| Crystal | Symmetry | Functional | Interband ε2 (3 eV) | Interband ε2 (5 eV) |
|---|---|---|---|---|
| CaPt6CuB2 | P6/mmm | r2SCAN | 11 | 6.2 |